Compound  Case  Functional  Remark  Result
monoclinic HfO₂(010) sandwiched between TiN(001) electrodes with an excess of 3.7 O atoms/nm²  O on N's site (in the electrode's outer plane; nearest its centre are O at 0.0 Å, Ti at 2.1 Å and Ti at 2.2 Å) in a stack  PBEsol on r²SCAN geometries  atoms' shifts narrowly missed their lab check; one small model of the interface  initial-state shift in the 2p binding energy of one titanium atom caused by the defect centered 2.1 Å away 0.13 eV; defect-induced initial-state Ti 2p binding-energy shift averaged over 4 atoms 2.2 Å from the defect center 0.06 eV; defect-induced N 1s core-level binding energy shift (initial-state approximation, mean of 2 atoms at 2.9 Å from the defect centre, lower-valued of 2 groups there) -0.04 eV; average initial-state N 1s BE shift due to the defect for the 4 atoms in the higher-valued of 2 groups 2.9 Å from its center 0.01 eV; defect-induced initial-state O 1s binding-energy shift averaged over 2 atoms 2.9 Å from the defect center 0.04 eV; initial-state shift in the 1s binding energy of one nitrogen atom caused by the defect centered 3.0 Å away 0.01 eV
Ti₃AlC(001)/monoclinic HfO₂(001)/Ti₃AlC(001)  interstitial O (4.1 Å into the electrode from the electrode's outer plane; nearest its centre are O at 0.0 Å, Al at 1.8 Å and Ti at 2.0 Å) in a stack  PBEsol on r²SCAN geometries  atoms' shifts narrowly missed their lab check; one small model of the interface; the stack's own moments are left out  defect-induced initial-state Ti 2p binding-energy shift averaged over 2 atoms 3.5 Å from the defect center -0.04 eV; defect-induced initial-state Ti 2p binding-energy shift averaged over 2 atoms 3.6 Å from the defect center -0.02 eV; defect-induced initial-state Ti 2p binding-energy shift averaged over 2 atoms 3.7 Å from the defect center 0.01 eV